1. GaNbHf2 [#63]: DFT-r2SCAN θD^el 270.2 K